DFT results

HSE06 hybrid DFT predicts that MgTiTeO$_{6}$ [P-31c, #163] has a calculated band gap of 4.26 eV.

HSE06 hybrid DFT predicts that pyrochlore La2Hf2O7 [Fd-3m] has a calculated least direct gap of 5.98 eV.

r2SCAN meta-GGA predicts that a (310)-oriented surface of NbIn$_{4}$ [Im-3m, #229] has a work function of 3.67 eV.

HSE06 hybrid DFT gives LiAsTeO6 [P321] a calculated band gap of 3.65 eV.

r2SCAN meta-GGA predicts that Sr$_{6}$Cu$_{7}$Mn$_{4}$O$_{10}$S$_{6}$ [Cmm2, #35] has a formation energy of -1.82 eV per atom.

r2SCAN+rVV10 gives W$_{3}$MoS$_{14}$ [P3m1, #156] a formation energy of -0.57 eV per atom.

r2SCAN meta-GGA predicts that Rb$_{2}$CaCdF$_{6}$ [P4/mcc, #124] has a net magnetic moment of 0.00 μB per atom.

r2SCAN+rVV10 gives Ti2Si3Se [Cmcm] a bulk modulus of 124 GPa.

r2SCAN meta-GGA gives Ge5Te2S8 [P-4] a volume of 37.7 Å³ per atom.

r2SCAN+rVV10 gives Cs2ScHfO3N [P21/m] a net magnetic moment of 0.00 μB per atom.

r2SCAN meta-GGA predicts that Zr$_{26}$N$_{27}$ [Fm-3m, #225] (element: N) has a field gradient Vzz at N of -0.46 10²¹ V/m², an asymmetry η of the gradient at N of 0.24, a quadrupole coupling of ¹⁴N of 0.226 MHz and a frequency of ¹⁴N's highest NQR line of 0.183 MHz.

r2SCAN meta-GGA predicts that La$_{3}$CSb [Cmmm, #65] (remark: the magnetic order is undecided) has a net magnetic moment of 0.09 μB per atom.

G0W0 from r2SCAN (with r2SCAN's spin-orbit coupling added) predicts that As$_{2}$S$_{3}$ [P6$_{3}$cm, #185] has a calculated least direct gap by G0W0 with spin-orbit coupling of 3.08 eV and a calculated excess of the least direct gap over the band gap by G0W0 with spin-orbit coupling of 0.40 eV.

the study of adsorption in HSE06+D4 (starting from r2SCAN's structures) gives the (201) surface of KNb8O14 [C2/m] an adsorption energy of CO by HSE06+D4 of -1.39 eV.

DD-r2SCANH with spin-orbit coupling gives Ba7SrPb6Ti2O24 [R32] a calculated band gap of 2.32 eV.

r2SCAN meta-GGA predicts that CaSiTeO$_{6}$ [P6$_{3}$22, #182] has a net magnetic moment of 0.00 μB per atom.

r2SCAN+U gives La$_{2}$WO$_{6}$ [P-62c, #190] a density of 6.96 g/cm³ and an energy above competing phases of 13 meV/atom.

HSE06 hybrid DFT gives Mg7Zn8Os(CO3)16 [R-3] a calculated band gap with spin-orbit coupling of 2.47 eV.

r2SCAN meta-GGA gives Hf$_{9}$V$_{11}$Si$_{10}$ [Pmm2, #25] a net magnetic moment of 0.00 μB per atom.

r2SCAN meta-GGA predicts that Y$_{5}$Ir$_{3}$ [P6$_{3}$/mcm, #193] has a density of 9.07 g/cm³, an energy above competing phases of 49 meV/atom, a cohesive energy of 6.03 eV/atom and a states at Fermi level of 0.59 per eV per atom.

HSE06 hybrid DFT gives KNaCa$_{2}$Gd$_{4}$Al$_{2}$Ti$_{2}$O$_{16}$ [Cmm2, #35] a calculated least direct gap of 3.83 eV.

r2SCAN meta-GGA gives Hf$_{4}$Mo$_{4}$B$_{16}$H [P3m1, #156] a volume of 9.0 Å³ per atom.

r2SCAN+rVV10 predicts that MgIn$_{8}$ [I4/mmm, #139] has a formation energy of -0.03 eV per atom.

r2SCAN meta-GGA gives a (001)-oriented surface of SrHf$_{2}$ZrN$_{4}$ [P2/m, #10] a surface energy of 1.45 J/m².